Calculations on Mg2Zr2Ti (space group I4/mmm, no. 139) with r²SCAN yield an atomic volume of 21.8 Å³ per atom.

Calculations on the (210) Hg4BeSe5 surface (space group I-4, no. 82) with r2SCAN+D3 yield an ionization potential (semilocal DFT) of 5.60 eV and an electron affinity at the semilocal level of 5.44 eV.

Calculations on the (0001) CaIr surface (space group R-3m, no. 166) with r²SCAN yield a H adsorption energy (r2SCAN) of -0.488 eV, a r2SCAN-calculated adsorption energy E_ads for CO of -1.45 eV and a ΔE(H*) − ΔE(CO*) computed with r2SCAN of 0.96 eV.

Calculations on the (312) SrAu2Zn9 surface (space group I41/amd, no. 141) with r²SCAN yield a surface formation energy of 1.07 J m-2.

With the study of doping limits (r2SCAN, against HSE06's band edges), we obtain for KMgSb (space group P4/nmm, no. 129) an EC − EF at the n-type doping limit of -0.12 eV and a p-type doping limit above the VBM of -0.59 eV.

With HSE06, we obtain for NdLuO3 (space group Pnma, no. 62) an atomic volume of 14.3 Å³ per atom.

Calculations on MgGa2SnN4 (space group Pmn21, no. 31) with r2SCAN+rVV10 yield a formation energy per atom of -0.62 eV/atom.

With r2SCAN+rVV10, we obtain for Ag4SnSe4 (space group Cmcm, no. 63) a formation energy per atom of -0.18 eV/atom.

With r2SCAN+rVV10, we obtain for the (112) Mg5Pd3 surface (space group I4/mcm, no. 140) a surface formation energy of 1.14 J m-2.

When BaSnO3 (Pm-3m) is measured, the highest zone-centre phonon is 723 cm⁻¹ (cubic perovskite, single crystal, LO3 mode, flux-grown, far-IR spectroscopy). Calculations on cubic BaSnO3 (space group Pm-3m) with r²SCAN (remark: without LO-TO splitting) yield a highest optical phonon frequency at Γ of 615 cm-1.

Calculations on La3AgSn3 (space group Cmcm) with r²SCAN yield a mass per unit volume of 6.95 g cm⁻³, an energy above the convex hull of competing phases of 103 meV/atom, a cohesive energy per atom of 4.21 eV/atom and a total density of states (TDOS) at EF of 0.70 per eV per atom.

With r²SCAN, we obtain for Ca6Pt5 (space group C2/m, no. 12) a theoretical VBM–CBM gap of 0.00 eV.